DFT results

[r2SCAN+rVV10] Ca4Bi3 (space group I-43d, #220): net magnetic moment μ = 0.0 μ_B/atom
[r2SCAN+rVV10] CsSm2CuSe4 (space group Cmcm, #63) (remark: 4f moments left out): net magnetic moment μ = 0.0 μ_B/atom
[r2SCAN+U] Zn3Al4Cr2O12 (space group C2/m): net magnetic moment μ = 0.0 μ_B/atom
[r2SCAN+rVV10] Sr3DyRhO6 (space group R-3c) (remark: 4f moments left out): net magnetic moment μ = 0.0 μ_B/atom
[HSE06] β-Ge3N4: net magnetic moment μ = 0.0 μ_B/atom
[r²SCAN] CaMnSi (space group P4/nmm): net magnetic moment μ = 0.0 μ_B/atom
[r2SCAN+rVV10] 2H-LiNbS2 (space group P6_3/mmc, #194): net magnetic moment μ = 0.0 μ_B/atom
[r²SCAN] Ca3La2Ge3O12 (space group Ia-3d, #230): net magnetic moment μ = 0.0 μ_B/atom
[r2SCAN+rVV10] LaRhGa4 (space group Cmcm, #63): net magnetic moment μ = 0.0 μ_B/atom
[r²SCAN] Ca2FeO4 (space group Cmce, #64) (remark: the magnetic order is undecided): net magnetic moment μ = 0.5 μ_B/atom
[optB86b-vdW] Y8C3O (space group R-3m): net magnetic moment μ = 0.0 μ_B/atom
[r²SCAN] CaPd2Au3 (space group P6/mmm, #191): net magnetic moment μ = 0.0 μ_B/atom
[r2SCAN+rVV10] PrAg2Sn2 (space group I4/mmm, #139) (remark: 4f moments left out): net magnetic moment μ = 0.0 μ_B/atom
[r2SCAN+U+rVV10] CuMnVO4 (space group Cmcm, #63): net magnetic moment μ = 0.0 μ_B/atom
[r2SCAN+rVV10] wurtzite LiBr (space group P6_3mc, #186): net magnetic moment μ = 0.0 μ_B/atom
[r²SCAN] LiN (space group Immm, #71): net magnetic moment μ = 0.0 μ_B/atom
[r2SCAN+rVV10] Mn4H7 (space group P-43m, #215): net magnetic moment μ = 1.2 μ_B/atom
[r²SCAN] Ba2LaNi3O7 (space group Pmmm) (remark: the magnetic order is undecided): net magnetic moment μ = 0.1 μ_B/atom
[r²SCAN] BaCu6As4 (space group I4/mmm): net magnetic moment μ = 0.0 μ_B/atom
[r²SCAN] Ba4P2O (space group P2_1/c, #14): net magnetic moment μ = 0.0 μ_B/atom
[r²SCAN] Y2Pd2Al (space group Immm, #71): net magnetic moment μ = 0.0 μ_B/atom
[r2SCAN+rVV10] rhombohedral β-CuSCN: net magnetic moment μ = 0.0 μ_B/atom
[r²SCAN] UWO5 (space group P2221): net magnetic moment μ = 0.0 μ_B/atom
[r²SCAN] PaCF (space group C2/m, #12): net magnetic moment μ = 0.0 μ_B/atom